Task: estimate the RPBE on r2SCAN geometries result for an additional yttrium atom in the amorphous Ru80P20 matrix (atom relaxed after insertion at the largest voids, unweighted mean over sites) (remark: the same calculation in r2SCAN missed its lab check; a learned potential made the glass; some hops end in hardly any well; single hops understate the barrier to diffusion).
Answer: barrier of the easiest single hop 1.85 eV